Compound  Symmetry  System  experiment  Functional  Remark  Result
AgAlO2  P63/mmc  -  AgAlO2 (orthorhombic β, Pna21): band gap 2.95 eV  HSE06+SOC  -  theoretical widest gap near the Fermi level 2.882 eV; theoretical gap between filled and empty levels 2.882 eV
NbMnAs  P-62m, no. 189  (10-10) surface, 5.6 Å thick film  -  PBEsol  not the ground state  work function 4.1 eV
Nb8CN3  P-3m1, no. 164  P dopant on a N site (site 2 of 2), site fraction 1/12  -  r2SCAN  -  lattice constant a 3.151 Å; lattice constant c 19.58 Å; mean distance from the doped site to its 6 nearest neighbours 2.319 Å; change in volume per atom 1.719 %
Sc4Au2CuGa  R-3m, no. 166  -  -  PBEsol  -  lowest optical phonon at the zone centre (negative if imaginary) 50.88 cm⁻¹
Sr3Au2Sn2  C2/m, no. 12  -  -  HSE06  -  density of states within about 0.4 eV of the Fermi level 0.378 states/eV per atom
α-SnS  Pnma  Nb substituting for Sn, 1 in 16  -  HSE06  -  lattice constant a 11.54 Å; lattice constant b 3.972 Å; lattice constant c 4.367 Å; mean distance from the doped site to its 3 nearest neighbours 2.556 Å; change in volume per atom -1.321 %
Rb2TeSe2  Cmc21  (110) surface, 12.7 Å film  -  PBEsol  -  theoretical band gap 1.0 eV
Na2Nb2Se3S  P3m1, no. 156  -  -  r2SCAN  -  volume 20 Å³/atom
Sc6ZnBi2  P-62m, no. 189  (10-10) surface, 13.5 Å thick film  -  r2SCAN  -  mean distance to the nearest neighbour 2.894 Å; distance between the film's outermost nuclei 11.47 Å; shortest distance between two atoms 2.733 Å
WIr2Ga  P4/mmm, no. 123  (110) surface, 8.0 Å thick film  -  r2SCAN  -  density of states within about 0.2 eV of the Fermi level 0.646 states/eV per atom
AlB2-type NbB2  P6/mmm, no. 191  neutral interstitial C, Nb-rich environment, 24 atoms per supercell  -  PET-MAD-S 1.6 (machine-learned potential)  -  formation energy 5.8 eV
Fr3FeF6  Fm-3m, no. 225  (110) surface, 10.1 Å thick film  -  HSE06  -  electron affinity 2.0 eV